* CoTi3S6 (R-3): PBEsol+DMFT largest lasting moment of a d shell in the paramagnet 0.942 μB, largest instantaneous moment of a d shell 1.602 μB, mass enhancement of the quasiparticles 2.247